Calculations on the Fe$_{2}$PtNi$_{9}$(0001) surface (P-3m1, No. 164) (18.6 Å film) with PBE yield a mean NN distance of 2.499 angstrom, a film thickness t from the outermost nuclear positions of 16.52 angstrom and a minimum distance between any two atoms of 2.464 angstrom. With PBEsol, we obtain for Fe$_{3}$Ni$_{2}$ (C2/m, No. 12) (remark: doubtful) a spin polarization near the Fermi level of -43.38 %. With PET-OMat-S (machine-learned potential), we obtain for neutral W on the Mo site (W$_\text{Mo}$) (site 2 of 2) in TaWMo$_{2}$Se$_{8}$ (Pmm2, No. 25) (24-atom cell, from the pure elements) (remark: doubtful: it includes the strain energy of another functional's geometry) a formation energy of 0.40 eV. With PBE, we obtain for the (11-20) surface of TaNbC2 (P-6m2) (7.6 Å film) a workfunction of 3.41 eV. With LDA, we obtain for the (110) surface of LaLuN2 (P4/mmm) (5.0 Å film) a mean NN distance of 2.246 angstrom, a film thickness t from the outermost nuclear positions of 2.731 angstrom and a minimum distance between any two atoms of 2.081 angstrom. With PBE, we obtain for the bcc indium(111) surface (4.3 Å film) (remark: doubtful: it includes the strain energy of another functional's geometry) a surface energy of 0.35 J/m^2. Experimentally, In (I4/mmm) has a mean surface energy of 0.674 J/m² (high temperature, near melting point). With PBEsol, we obtain for a neutral Rh vacancy in Li4RhH4 (I4/m) (36-atom cell) a DOS near E$_{F}$ (about ±0.4 eV) of 0.124 states/eV per atom. Calculations on a neutral Sn vacancy (site 6 of 7) in Sn7Si (P3m1) (32-atom cell, Si-rich) with rSCAN (remark: doubtful) yield a formation energy of 1.92 eV. Calculations on the WMo(010) surface (Cmmm, No. 65) (11.1 Å film) with PBEsol yield a DOS near E$_{F}$ (about ±0.2 eV) of 0.729 states/eV per atom. Calculations on a substitutional Al impurity at the Ni site (Al$_\text{Ni}$) in BaNiS$_{2}$ (P4/nmm, No. 129) (25% Al) with r²SCAN (remark: doubtful) yield a net μ$_{spin}$ per cell of 3.961 Bohr magnetons and a maximum site-projected spin moment of 1.118 Bohr magnetons. With PBEsol, we obtain for In$_{4}$AlP$_{3}$As$_{2}$ (R3m, No. 160) (remark: without LO-TO splitting) a highest phonon wavenumber at q = 0 (without LO–TO splitting) of 424 cm^-1. Calculations on Y$_{2}$PBr$_{3}$ (P4/mmm, No. 123) with MACE-MPA-0 (machine-learned potential) yield a volume of 30.5 Å³/atom. With PBE+D3(BJ), we obtain for the BeGeAs$_{2}$(11-20) surface (R3m, No. 160) (7.6 Å film) a calculated direct gap E$_{g}$,dir of 0.667 eV. Calculations on the MgZnSSe(11-20) surface (P3m1, No. 156) (6.1 Å film) with PBE+U yield an electron affinity of 3.34 eV. Calculations on the zinc blende gallium nitride(110) surface (F-43m, No. 216) (9.5 Å film) with HSE06@PBE yield an ionization energy of 6.67 eV. As measured, GaN (P63mc) has an ionisation energy of 7.5 eV (p-type; sum of electron affinity and band gap). Calculations on AgInBi (Imm2, No. 44) with RPBE yield a DOS near E$_{F}$ (about ±0.2 eV) of 0.439 states/eV per atom and a ⟨v$_{F}$⟩ of 9.278 10⁵ m/s. Calculations on a neutral vacant Si site (Va$_\text{Si}$) (site 2 of 2) in Si$_{2}$SnGeO$_{8}$ (Cmm2, No. 35) (24-atom cell, from the pure elements) with AM05 (remark: doubtful: it includes the strain energy of another functional's geometry) yield a formation energy of 13.96 eV. With HSE06, we obtain for a substitutional P impurity at the Se site (P$_\text{Se}$) (next to 2 Mo and 1 W) in a sheet of W$_{2}$MoS$_{4}$Se$_{2}$ (1 in 6) (remark: doubtful: the cells may be in different spin or electronic states, so their differences needn't come from the stated change) a calculated largest spacing between adjacent energy levels near the Fermi level of 2.086 eV, a net μ$_{spin}$ per cell of 0.000 Bohr magnetons and a maximum site-projected spin moment of 0.000 Bohr magnetons. Calculations on Al$_{5}$InN$_{6}$ (P2/m, No. 10) with PBEsol yield a cell parameter a of 5.111 angstrom, a b-axis lattice constant of 2.939 angstrom and a cell parameter along the c axis of 7.228 angstrom. With PBEsol, we obtain for the (001) surface of MnP-type PdGe (Pnma) (9.3 Å film) a mean NN distance of 2.484 angstrom, a film thickness t from the outermost nuclear positions of 8.207 angstrom and a minimum distance between any two atoms of 2.472 angstrom. With PBE, we obtain for the Al$_{4}$P$_{2}$AsSb(11-20) surface (R3m, No. 160) (4.1 Å film) an ionization energy of 5.64 eV. Calculations on TiPBr (Pmmn, No. 59) with PBE+D3(BJ) (remark: doubtful: the average over energy may be far from the value at the Fermi level itself, and can even change the other way) yield a DOS near E$_{F}$ (about ±0.4 eV) of 0.263 states/eV per atom. With PBEsol, we obtain for K$_{4}$NaCl$_{5}$ (I4/m, No. 87) a volume of 28.5 Å³/atom. Calculations on the FeSi-type chromium monosilicide(001) surface (9.1 Å film) with WC (remark: doubtful) yield a DOS near E$_{F}$ (about ±0.2 eV) of 0.991 states/eV per atom. Calculations on Ga substituting for Ge in MgGeN2 (P3m1) (1 in 9) with r²SCAN yield a net μ$_{spin}$ per cell of 1 Bohr magnetons and a maximum site-projected spin moment of 0.271 Bohr magnetons. With MACE-MPA-0 (machine-learned potential), we obtain for the nickel monosilicide(010) surface (Pmmn, No. 59) (8.2 Å film) (remark: doubtful) a surface energy of 1.67 J/m^2. Calculations on a slab model of the (001) surface of Sr$_{2}$CuO$_{4}$ (about 12 Å thick (on the ordered crystal's own axes), with Pb for the outermost Sr) with r²SCAN (remark: doubtful) yield a DOS near E$_{F}$ (about ±0.2 eV) of 0.290 states/eV per atom. Calculations on Mg6CoNi2 (P2) with MACE-MPA-0 (machine-learned potential) yield a bulk elastic modulus of 61 GPa. Calculations on neutral Se on the Ga site (Se$_\text{Ga}$) (site 3 of 3) in a sheet of AlGa$_{5}$Se$_{6}$ (36-atom cell) with PBE yield a calculated largest spacing between adjacent energy levels near the Fermi level of 0.699 eV and a calculated energy gap between occupied and unoccupied states of 0.190 eV. Calculations on a freestanding sheet of Sn$_{2}$SiGeSe$_{6}$S$_{2}$ with PBEsol+D3(BJ) yield an electron affinity of 5.47 eV. With PBE, we obtain for the PbSnS$_{2}$(100) surface (C2/m, No. 12) (14.4 Å film) a surface energy of 0.40 J/m^2. Calculations on TaWC (P3m1, No. 156) with PET-MAD-S 1.6 (machine-learned potential) yield a bulk elastic modulus of 292 GPa.